| Formula | Space group | System | Functional | Remark | Result |
|---|---|---|---|---|---|
| Sr₂AsI | R3̄m | (112̄0) slab, film thickness 13.7 Å | HISS | - | E_vac − E_CBM 2.1 eV |
| YCu₄Zn₂ | I4/mmm | (101) slab, film thickness 3.9 Å | vdW-DF3-opt1 | - | electronic density of states near the Fermi level (within about 0.2 eV) 0.591 states/eV per atom |
| Ga7AlSiAs7 | P1 | far pair | SOGGA | doubtful: it includes the strain energy of another functional's geometry | pair interaction energy E_int (negative values indicate attraction) 0.158 eV |
| Sc₂CdSnO₆ | R3 | Zr atom occupying a Sc lattice site (Zr_Sc) (site 2 of 2), 1/8 substitution | PET-OMat-S (machine-learned potential) | - | substitution energy E_sub 0.0 eV |
| Au5Ag | P-62m | - | HSE06 | - | electronic density of states near the Fermi level (within about 0.2 eV) 0.249 states/eV per atom |
| SrSn₂Te₃ | C2/m | (010) slab, film thickness 20.5 Å | HSE06 | - | ionization energy 5.1 eV |
| La₃Pd₂CuIn₃ | P31m | neutral Pd-on-In antisite defect (Pd_In), 27-atom simulation cell, with respect to the elemental phases | r2SCAN | - | defect formation energy 0.3 eV |
| SrAg₂Si₂ | I4/mmm | neutral Ag-on-Si antisite defect (Ag_Si), 25-atom simulation cell, with respect to the elemental phases | LDA | doubtful: it includes the strain energy of another functional's geometry | defect formation energy 0.8 eV |
| YScTa₂O₈ | C2 | S atom occupying an O lattice site (S_O) (site 4 of 4), 1/16 substitution | r2SCAN | - | calculated widest DOS gap near the Fermi level E_F 3.390 eV; calculated energy gap between occupied and unoccupied states 3.390 eV |
| GaAlAsSb | Pmm2 | neutral missing Ga atom (V_Ga) (site 1 of 3), 24-atom simulation cell, with respect to the elemental phases | PBEsol | - | defect formation energy 0.9 eV |
| MgAg₂GeS₄ | Pmn2₁ | Sb atom occupying a Ge lattice site (Sb_Ge), 1/4 substitution | r2SCAN0 | - | calculated energy gap between occupied and unoccupied states 1.711 eV; net spin magnetization integrated over the cell 1 Bohr magnetons; maximum spin magnetic moment on a single atom 0.225 Bohr magnetons |
| Ti₂TaSiGe₅ | C2 | - | WC | - | electronic density of states near the Fermi level (within about 0.4 eV) 0.348 states/eV per atom |
| MgCd₂Se₃ | P3̄m1 | (112̄0) slab, film thickness 7.9 Å | LDA | - | calculated minimum direct energy gap 0.270 eV |
| Ge₈S₃Te₅ | Pm | neutral Ge-on-S antisite defect (Ge_S) (site 1 of 3), 32 atoms/cell | PBEsol | - | mean outward displacement of first-shell atoms from the defect site 0.010 Å; largest displacement of a host atom 0.221 Å |
| Al₃PAs₂ | Imm2 | (010) slab, film thickness 17.9 Å | r2SCAN | - | calculated band gap E_g 1.3 eV |
| Sb₃AsTe₃ | C2/m | neutral missing Te atom (V_Te) (site 2 of 3), 42 atoms/cell | rVV10 | - | mean outward displacement of first-shell atoms from the defect site -0.197 Å; largest displacement of a host atom 0.256 Å |
| Mg2Ag2Ga2Se5I | Cm | middle pair | r2SCAN | - | length of lattice vector a 11.66 Å; b 8.959 Å; unit-cell edge length c 13.81 Å; closest separation of the I atom pair 6.138 Å |
| NbRhCuIn | F4̄3m | Hf atom occupying a Nb lattice site (Hf_Nb), 1/8 substitution | HSE06 | - | calculated widest DOS gap near the Fermi level E_F 0.262 eV; calculated energy gap between occupied and unoccupied states 0.000 eV |
| Ta₅Fe | P4/mmm | (110) slab, film thickness 4.5 Å | vdW-DF-cx | - | maximum spin magnetic moment on a single atom 0.002 Bohr magnetons |
| Ca4In2O | I41/amd | (001) surface, 6.8 Å film | HISS | doubtful: it includes the strain energy of another functional's geometry | surface formation energy 0.7 J/m^2 |
| LuB₂C₂ | P4/mbm | - | PBEsol+D3(BJ) | - | electronic density of states near the Fermi level (within about 0.4 eV) 0.154 states/eV per atom |
| Sb₂Se₅ | C2/m | - | rev-vdW-DF2 | - | compression modulus 15 GPa |
| Cs3RbAg2Bi2 | Pm | - | revTPSS | doubtful: it includes the strain energy of another functional's geometry | formation energy from the elements -0.3 eV atom⁻¹ |
| TiRu₃Al₂ | - | slab model of the (010) surface, film thickness ~13 Å, {110}-oriented with respect to the parent cubic axes | WC | - | electronic density of states near the Fermi level (within about 0.2 eV) 0.790 states/eV per atom |
| U2PN2 | P-3m1 | (10-11) surface, 5.8 Å film | PBEsol | - | total magnetic moment per atom 0.6 μB per atom |
| InSn₅O₃F₃Br₃ | P1 | distant dopant pair | HSE06 | - | calculated widest DOS gap near the Fermi level E_F 2.270 eV; calculated energy gap between occupied and unoccupied states 2.270 eV |
| MgHfZrZn | P4mm | Ta atom occupying a Hf lattice site (Ta_Hf), 1/8 substitution | PBEsol | - | substitution energy E_sub 0.6 eV |
| SrMgAl₂Si₂ | P3̄m1 | - | vdW-DF2 | - | electronic density of states near the Fermi level (within about 0.4 eV) 0.299 states/eV per atom; formation energy referenced to the P6/mmm phases of SrMgSi₄ and SrMgAl₄ -105.3 meV atom⁻¹ |
| ZrTi₆Ge₄ | R3̄m | (0001) slab, film thickness 7.0 Å | WC | - | WF 4.4 eV |
| TiWB₂ | Pmc2₁ | (010) slab, film thickness 13.4 Å | MS-PBEl | - | electronic density of states near the Fermi level (within about 0.2 eV) 0.364 states/eV per atom |
| Cu2CdSnTe4 | I-42m | - | HSE06 | - | calculated widest DOS gap near the Fermi level E_F 0.737 eV; calculated energy gap between occupied and unoccupied states 0.737 eV |
| NiVO4 | C2/c | - | HSE06 | - | maximum spin magnetic moment on a single atom 0.938 Bohr magnetons |